First-principles data

| Formula | Case | Functional | Remark | E_seg relative to a substitutional site in bulk Ru (negative if bound) [eV] |
|---|---|---|---|---|
| hcp Ru (10-13)[1-210] symmetric tilt grain boundary containing Co | solute replacing Ru at 2.3 Å from the GB plane, coverage of 1 atom per 0.67 nm² | r2SCAN meta-GGA | this method missed its lab check | -0.05 |